Q: What does DD-PBE0 on HSE06 geometries give for a Si dopant on a Hf site neighboring a Mg dopant on a Hf site in m-HfO2 (charge -1, spin 1/2, about C1 symmetry, nucleus: Hf with 7 O at 2.03 to 2.33 Å, 3.51 Å from the atom with the most spin) (remark: this charge is never the stable one; the isotropic part lacks core polarization)?
A: The A_iso(¹⁷⁷Hf) is -9.39 MHz and the ¹⁷⁷Hf anisotropic hyperfine parameter b (A∥ = a + 2b) is 0.69 MHz.